First-principles data

LuHf2TaO8 in P1 by r²SCAN → volumetric mass density 10.00 g/cm3, energy relative to competing phases 30 meV per atom, cohesion energy 7.61 eV per atom
CdGeN2 in Pna21 by r²SCAN → volumetric mass density 6.74 g/cm3, cohesion energy 3.74 eV per atom
hexagonal Sc3Ni3GeAs2 in P-62m, no. 189 by r²SCAN → volumetric mass density 6.51 g/cm3, energy relative to competing phases 13 meV per atom, cohesion energy 4.96 eV per atom, electronic density of states at the Fermi level N(EF) 0.46 per eV per atom
CuMn3Te3Br in P63/mmc by r²SCAN → largest altermagnetic splitting between spin-up and spin-down bands 0.39 eV, average altermagnetic (AM) splitting of opposite-spin bands 0.059 eV, altermagnetic (AM) stabilisation energy ΔE = min(E_non-AM) − min(EAM) 26.8 meV per magnetic atom
hexagonal Dy3IrAl3Si2 in P-62m, no. 189 by GGA-PBE → volume per atom 19.4 Å3/atom
hematophanite-type Pb4Fe3O8Br by r2SCAN+U → volume per atom 15.1 Å3/atom
orthorhombic RhAsTe in Pca21, no. 29 by r2SCAN+rVV10 → volumetric mass density 8.57 g/cm3, energy relative to competing phases -43 meV per atom, cohesion energy 4.37 eV per atom [experimental value: RhAsTe (pyrite type, Pa-3): density = 8.66 g/cm³ (298 K, X-ray density)]
monoclinic LiYSiSe4 in P21, no. 4 by a learned potential, on a structure that the potential relaxed and DFT didn't → volume after relaxation with a machine-learning interatomic potential instead of DFT 24.17 Å3/atom, MLIP formation energy (MLIP-relaxed structure, no DFT relaxation) -1.333 eV per atom, MLP-predicted formation energy with respect to competing phases for a structure relaxed by the MLP only, without DFT 26 meV per atom